First-principles data

compound & symmetry & method & intensity reflection coefficient at 450 nm [%] & intensity reflection coefficient at 550 nm [%] & intensity reflection coefficient at 633 nm [%] & intensity reflection coefficient at 650 nm [%] \\
\hline
Hf2InZn3 & Fmmm & r²SCAN & 42 & 47 & 51 & 52 \\
Bi3La & Cmcm & r²SCAN+rVV10 & 57 & 61 & 67 & 69 \\
Au2MnNb & P4/mmm & r²SCAN & 52 & 58 & 61 & 62 \\
La3Pt7Rh2 & R-3m & r²SCAN & 56 & 61 & 63 & 63 \\
Ga9InSn2 & P4/mmm & r²SCAN & 88 & 90 & 90 & 90 \\
Cu4AuGa & Pmmn & r²SCAN & 53 & 61 & 80 & 83 \\
Ca4Cu4Si3 & Cmcm & r²SCAN & 48 & 55 & 54 & 53 \\
NiRh5In6 & P2/m & r²SCAN & 42 & 48 & 51 & 51 \\
Pd2Sc3Si3 & Cmcm & r²SCAN & 43 & 49 & 49 & 49 \\
Sr2Ru2GeN & Immm & r²SCAN & 44 & 49 & 51 & 50 \\
AuIn2Se & Cmc2_1 & r²SCAN+rVV10 & 53 & 50 & 49 & 49 \\
Nb5Rh6Ti & Immm & r²SCAN & 54 & 56 & 60 & 60 \\